DFT results

Crystal; Symmetry; Theory; Result
As2 Ga3 In1 P2; Amm2; r²SCAN; frequency of the highest optical mode at Γ in the computed cell 345.9 cm⁻¹
Co4Pt; Immm; PBEsol+DMFT; computed VBM–CBM gap 0.00 eV
In2Al4P3As3; P3m1; r²SCAN; "calculated density 3.874 g/cm³; average distance from each atom to its closest neighbor 2.435 Å; cell length a 4.041 Å; c-axis length 19.86 Å; average nearest-neighbor distance at the 4-coordinate As site 2.516 Å"
F8 Sn2 Zr1; C2/m; LDA; computed VBM–CBM gap 3.45 eV
Fe3 Sc1 Ta1 Ti1; I4/mmm; HSE; atomic volume 13.9 A^3/atom
ordered Hf₀.₅Ti₀.₅Zn; P4/mmm; PBEsol+DMFT; "maximum dynamically screened moment of a d shell in the paramagnetic state 0.424 μB; maximum instantaneous local moment of a d shell 1.748 μB; m*/m_band 1.277"
Sn1 V1; P6/mmm; GGA-PBEsol; ρλ along the c-axis 32.02 10⁻¹⁶ Ω m²
HfCuSn; F-43m; vdW-DF3-opt1; lowest zone-centre optic mode frequency (negative when imaginary) 157.3 cm⁻¹